DFT results

| Crystal | System | Theory | Length of the shortest adsorbate-to-surface C-Y bond [Å] | Largest change in d(Si–C) from the free to the adsorbed molecule [Å] |
|---|---|---|---|---|
| SiMe4 adsorbed on bare bixbyite Y2O3(111) | molecular adsorption, coverage 0.52 nm⁻² | r²SCAN+rVV10 | 3.02 | 0.013 |